r2SCAN+rVV10 gives a neutral Hg monovacancy in cubic Cd3HgTe4 (No. 215) (Hg-rich limit) an E_f of 1.85 eV.
r²SCAN predicts that a neutral Hf monovacancy in tetragonal Hf3SiO8 (No. 121) (Wyckoff position 4d at (0, 0.5, 0.25), in the Hf-rich limit) has an E_f of 16.23 eV.